Crystal  Symmetry  Case  Method  Remark  Result  experiment
Cu₂CdGeTe₃Se  Cm  -  r2SCAN with spin–orbit coupling  The undoped crystal's own electrons and holes change the coefficient by 10 μV/K or more up to 10¹⁹ per cm³ at 300 K, up to 10²⁰ at 600 K and up to 10²⁰ at 900 K, and the second set's often at heavier doping and lower temperature too. Those values, of which some even have their sign reversed, hang on the gap, and on giving electrons and holes the same relaxation time. r2SCAN usually makes a gap too narrow. HSE06 gives these bands a gap of 0.52 eV  undoped Seebeck coefficient (third, 300 K) -95 μV/K; undoped Seebeck coefficient (third, 600 K) -81 μV/K; undoped Seebeck coefficient (third, 900 K) -71 μV/K  -
Nb₂Co₂GaSb  I-42d  for T = 600 K  r2SCAN meta-GGA  -  lattice thermal conductivity 9.1 W/(m K); isotopically pure lattice thermal conductivity 9.1 W/(m K); lattice thermal conductivity in 100 nm grains 6.7 W/(m K); lattice thermal diffusivity 3.7 mm²/s; isochoric heat capacity 2.48 MJ/(m³ K); heat capacity weighted anharmonic linewidth percent of frequency 1.0  -
rhombohedral BaTiO3  R3m  -  r2SCAN meta-GGA  -  spontaneous polarisation 44.0 μC/cm²; switching barrier upper bound 8.7 meV/atom; polar well depth upper bound 8.7 meV/atom; ideal switching field upper bound 3.8 MV/cm; non-polar reference's energy above the crystal 8.7 meV/atom  spontaneous polarisation = 33 μC/cm² (rhombohedral perovskite, sample possibly not fully detwinned)
double perovskite strontium yttrium ruthenate  -  -  r2SCAN and HSE06  -  electronic permittivity 4.77; ionic permittivity 16.8; refractive index 2.18; birefringence 0.017; reflectance below the gap 0.138; electronic polarisability 18.2 Å³ per formula unit  -
ordered TiGe₀.₅Si₀.₅  P2₁/m  -  r2SCAN meta-GGA  without LO-TO splitting  top optical phonon 451 cm⁻¹  -
14H-SiC  P3m1  at 300 K  r2SCAN meta-GGA  -  lattice thermal conductivity 340 W/(m K); isotopically pure lattice thermal conductivity 380 W/(m K); lattice thermal conductivity in 100 nm grains 83 W/(m K); lattice thermal diffusivity 160 mm²/s; isochoric heat capacity 2.14 MJ/(m³ K); heat capacity weighted anharmonic linewidth percent of frequency 0.14  SiC (α, P63mc): thermal conductivity = 490 W/(m K) (300 K)
paraelectric hexagonal YGaO₃  -  -  r2SCAN meta-GGA  -  highest polar longitudinal frequency 729 cm-1  -
C₇H₅NO₅Sr  P-1  mobile electrons  r2SCAN with spin–orbit coupling  The electrons are so heavy that they may hop rather than move in bands, which the calculation assumes  Seebeck coefficient at 300 K (doping 1e+18 per cm³) -728 μV/K; Seebeck coefficient at 300 K (doping 1e+19 per cm³) -530 μV/K; Seebeck coefficient at 300 K (doping 1e+20 per cm³) -331 μV/K; Seebeck coefficient at 300 K (doping 1e+21 per cm³) -128 μV/K  -
beta-gallium(III) selenide  Cc  -  r2SCAN meta-GGA  -  percent change of axes for 1 percent of volume (a) 0.30; percent change of axes for 1 percent of volume (b) 0.44; percent change of axes for 1 percent of volume (c) 0.23  -
BaPdTeO₆  P312  -  r2SCAN meta-GGA  -  static permittivity 10.2  -
AgZn2AlSe4  I-42m  -  r2SCAN meta-GGA  -  vibrational free energy (50 K) 29 meV/atom; vibrational free energy (100 K) 24 meV/atom; vibrational free energy (200 K) 2 meV/atom; vibrational free energy (298 K) -31 meV/atom; vibrational free energy (600 K) -176 meV/atom; vibrational free energy (1000 K) -426 meV/atom  -
SrCaMgSbP  Cmc21  at 600 K  r2SCAN+rVV10  -  frequency below which heat is carried in 100 nm grains (50%) 51 cm-1; frequency below which heat is carried in 100 nm grains (90%) 163 cm-1  -
CaZnO₂  Pna2₁  -  r2SCAN meta-GGA  -  mean on site force constant (Ca) 162 N/m; mean on site force constant (Zn) 168 N/m; mean on site force constant (O) 165 N/m  -
TbMoO₄F  P2₁/c  for T = 600 K  r2SCAN meta-GGA  -  cubic forces at classical thermal displacements percent of harmonic 20; four phonon percent of heat carrying phonons scattering 28; tunnelling percent of conductivity 34  -
Cu6GeNbS8  P63mc  at 300 K  r2SCAN meta-GGA  metallic, and in good metals electrons carry most of the heat; the lattice part leaves out scattering by electrons, so may be too high  lattice thermal conductivity 4.8 W/(m K); isotopically pure lattice thermal conductivity 4.8 W/(m K); lattice thermal conductivity in 100 nm grains 2.1 W/(m K); lattice thermal diffusivity 2.4 mm²/s; isochoric heat capacity 1.98 MJ/(m³ K); heat capacity weighted anharmonic linewidth percent of frequency 2.9  -
Sr₂ZnSnO₅  Cmc2₁  -  r2SCAN meta-GGA  signs depend on the cell's orientation  ions' part of the Pockels coefficient (r23) 3.59 pm/V; ions' part of the Pockels coefficient (r33) 2.26 pm/V; ions' part of the Pockels coefficient (r13) 1.94 pm/V; ions' part of the Pockels coefficient (r42) 1.24 pm/V; ions' part of the Pockels coefficient (r51) -0.15 pm/V  -
Sr₂GeTe₂S₂  P2₁/m  mobile electrons  HSE06 with spin–orbit coupling  -  highest power factor over relaxation time (300 K) 5.8 ×10¹⁰ W/(m K² s); highest power factor over relaxation time (600 K) 19 ×10¹⁰ W/(m K² s); highest power factor over relaxation time (900 K) 35 ×10¹⁰ W/(m K² s)  -
Y(SeO₃)₂  P2₁/c  -  r2SCAN meta-GGA  -  rms displacement along one axis at 0 K (Y) 0.038 Å; rms displacement along one axis at 0 K (Se) 0.040 Å; rms displacement along one axis at 0 K (O) 0.065 Å  -
Ba₃SnO₄  Pmn2₁  -  r2SCAN meta-GGA  -  volume 20.2 Å³ per atom  -
MgPdO₃  R3c  -  r2SCAN meta-GGA  -  rms displacement along one axis at 0 K (Mg) 0.048 Å; rms displacement along one axis at 0 K (Pd) 0.028 Å; rms displacement along one axis at 0 K (O) 0.051 Å  -
Rb2CoS2  Ibam  -  r2SCAN+rVV10  -  volume 27.6 Å³ per atom  -
lanthanum vanadite (LaVO₃)  P2₁/c  -  PBEsol+U  without LO-TO splitting  top optical phonon 670 cm⁻¹  -
CaLa₂SnO₆  R-3  -  r2SCAN meta-GGA  -  electron Frohlich coupling 2.85; electron polaron binding 163 meV; electron polaron mass 1.4 m_e; hole Frohlich coupling 4.03; hole polaron binding 232 meV; hole polaron mass 3.8 m_e  -
YAB (YAB)  -  -  r2SCAN meta-GGA  -  mean linear thermal expansion at 300 K 4.3 ppm/K; mean linear thermal expansion from 300 to 1000 K 5.9 ppm/K; fully quasi harmonic thermal expansion at 300 K 4.3 ppm/K; mean Gruneisen parameter at 300 K 0.91; thermal pressure at 300 K 2.4 MPa/K; zero point swelling 0.86 % of volume  linear thermal expansion coefficient = 12.5 10⁻⁶/K (single crystal, along c)